We ran DFT (LDA) on barium strontium copper oxide (BaSrCuO3) (Imm2) and found that its density of states within about 0.2 eV of the Fermi energy is 0.119 states/eV per atom.
When a sheet of Sr2CuO2I2 (-0.5% biaxial strain in its plane) is calculated with DFT-PBEsol (remark: doubtful), the density of states within about 0.2 eV of the Fermi energy is 0.185 states/eV per atom.
We ran BLYP on LaPt2Si (R-3m) and found that its density of states within about 0.2 eV of the Fermi energy is 0.550 states/eV per atom and its average v_F is 5.657 10⁵ m/s.
We ran PW91 on the Be-Pd-Zn compound Be4PdZn (F-43m) (using the Be4CuZn cell parameters) and found that its density of states within about 0.2 eV of the Fermi energy is 0.166 states/eV per atom.
When the In-Pt compound InPt (Pm-3m) is calculated with DFT (r2SCAN), the density of states within about 0.2 eV of the Fermi energy is 0.331 states/eV per atom and the average v_F is 10.94 10⁵ m/s.
When lanthanum ruthenium cadmium boride (LaRu2Cd2B) (P4/mmm) ((001) plane strained biaxially by +4.5%, remaining dimensions unchanged) is calculated with optB88-vdW, the density of states within about 0.2 eV of the Fermi energy is 0.690 states/eV per atom, the strain-induced change in total energy is 61.93 meV/atom and the half-trace of the in-plane stress tensor (compression negative) is 10.44 GPa.
We ran PW91 on Pb3Pt2S4Se (Cm) and found that its density of states within about 0.2 eV of the Fermi energy is 0.402 states/eV per atom.
When ZrCuP (P-62m) is calculated with DFT-PBE (remark: doubtful), the density of states within about 0.2 eV of the Fermi energy is 0.418 states/eV per atom.